{"formula": "TiCoPtAl", "sg": "R3m", "case": "Nb substituting for Ti, 1 in 8", "xc": "PBEsol+DMFT", "maximum dynamically screened moment of a d shell in the paramagnetic state [μ_B]": 1.292, "largest unscreened (instantaneous) d-shell local moment [μ_B]": 1.707}
{"formula": "hexagonal Y2RhSi3 (yttrium rhodium silicide)", "sg": "P63/mmc", "xc": "vdW-DF3-opt2", "remark": "doubtful: it includes the strain energy of another functional's geometry", "formation energy per atom [eV/atom]": -1.0}
{"formula": "Y3Co2Sn3", "sg": "P-1", "case": "Bi substituting for Sn (3-fold site), 1 in 12", "xc": "AM05", "remark": "doubtful: it includes the strain energy of another functional's geometry", "substitution energy [eV]": 0.6}
{"formula": "orthorhombic Ti2NbAl3 intermetallic", "sg": "Cmmm", "case": "Zn replacing Al (next to 4 Al, 2 Nb and 6 Ti), 1-in-18 replacement", "xc": "AM05", "remark": "doubtful: it includes the strain energy of another functional's geometry", "substitution energy [eV]": 0.4}
{"formula": "orthorhombic BaAu2GaAl intermetallic", "sg": "Cmme", "case": "Cd replacing Au (4-fold site), 1-in-12 replacement", "xc": "DFT-r2SCAN", "N(E) within ~0.4 eV of EF [states/eV per atom]": 0.518}
{"formula": "Ga4AlP2As3", "sg": "Imm2", "case": "Te substituting for As (site 2 of 3), 1 in 15", "xc": "DFT-PBEsol", "calculated width of the largest electronic gap close to EF [eV]": 0.972, "calculated ε(lowest unoccupied) − ε(highest occupied) [eV]": 0.000}
{"formula": "hexagonal CoPdNi2 intermetallic", "sg": "P-6m2", "case": "Zn replacing Pd, 1-in-9 replacement", "xc": "N12", "remark": "doubtful", "net spin magnetization integrated over the cell [μ_B]": 27.68}
{"formula": "tetragonal Au3Ag intermetallic", "sg": "I4/mmm", "case": "(100) surface, 4.1 Å slab", "xc": "r2SCAN+SOC", "N(E) within ~0.2 eV of EF [states/eV per atom]": 0.299}
{"formula": "Mn3Fe4", "sg": "R3", "case": "Pt substituting for Fe (site 2 of 2), 1 in 20", "xc": "PET-OMat-S (machine-learned potential)", "substitution energy [eV]": -0.1}
{"formula": "rhombohedral NdTlS2 (neodymium thallium sulfide)", "sg": "R-3m", "xc": "DFT-PBEsol", "highest spin magnetic moment among all atomic sites [μ_B]": 2.887}
{"formula": "monoclinic Sn2HgSe3 (tin mercury selenide)", "sg": "C2/c", "case": "As replacing Se (4-fold site), 1-in-12 replacement", "xc": "DFT-HSE06", "remark": "doubtful: it includes the strain energy of another functional's geometry", "substitution energy [eV]": 1.1}
{"formula": "monoclinic Ga6AlAs4Sb3", "sg": "Cm", "case": "neutral Ga antisite on the As site (site 1 of 4), 42-atom simulation cell", "xc": "DFT (LDA)", "highest spin magnetic moment among all atomic sites [μ_B]": 0.000}
{"formula": "monoclinic CaYAgS3 (calcium yttrium silver sulfide)", "sg": "P21/m", "xc": "HISS", "conduction-band effective mass [m_0]": 0.51}
{"formula": "trigonal Co3PtNi2 intermetallic", "sg": "P3m1", "xc": "DFT-HSE06", "net magnetization [μB/atom]": 1.3}
{"formula": "GeSiC", "sg": "I41md", "case": "(110) surface, 4.7 Å film", "xc": "rev-vdW-DF2", "conduction band minimum below the vacuum level [eV]": 3.3}
{"formula": "rhombohedral La2PtAl3 intermetallic", "sg": "R-3m", "case": "neutral Pt monovacancy, 24-atom simulation cell", "xc": "DFT-r2SCAN", "N(E) within ~0.4 eV of EF [states/eV per atom]": 0.536}
{"formula": "monoclinic Cu2ZnSnS4 (copper zinc tin sulfide)", "sg": "C2", "xc": "DFT-HSE06", "calculated band gap Eg [eV]": 1.5}
{"formula": "trigonal VTa4NbC6 (vanadium tantalum niobium carbide)", "sg": "P3m1", "case": "neutral Ta monovacancy (site 1 of 4), 48-atom supercell, referenced to the pure elements", "xc": "DFT-r2SCAN", "formation enthalpy [eV]": 4.7}
{"formula": "monoclinic AgMnBr3 (silver manganese bromide)", "sg": "C2/m", "case": "(010) surface, 12.2 Å slab", "xc": "DFT-PBEsol", "remark": "doubtful: the result may have an error that comes from the set-up or the analysis", "highest spin magnetic moment among all atomic sites [μ_B]": 4.460}
{"formula": "ZrSn2S4Se2", "sg": "C2/m", "case": "sheet, 2 layers", "xc": "HSE06+D3", "calculated lowest direct band-gap energy E_dir [eV]": 1.887}
{"formula": "monoclinic Y4SnSbS2", "sg": "P2/m", "xc": "vdW-DF2", "V/N [Å3/atom]": 27}
{"formula": "hexagonal CaLaPd4Ga2 intermetallic", "sg": "P-6m2", "case": "(11-20) surface, 10.9 Å slab", "xc": "DFT-HSE06", "remark": "doubtful", "N(E) within ~0.2 eV of EF [states/eV per atom]": 0.456}
{"formula": "FeCo3", "sg": "P-3m1", "xc": "SevenNet-l3i5 (machine-learned potential)", "polycrystalline shear modulus in the Voigt-Reuss-Hill approximation [GPa]": 102.8, "VRH-averaged elastic modulus E [GPa]": 262.3, "C11 [GPa]": 345.0, "C12 [GPa]": 156.4, "C13 [GPa]": 87.80, "C33 [GPa]": 400.9}
{"formula": "orthorhombic MgY3Pd2CuAl2", "sg": "Amm2", "xc": "DFT-HSE06", "N(E) within ~0.2 eV of EF [states/eV per atom]": 0.490}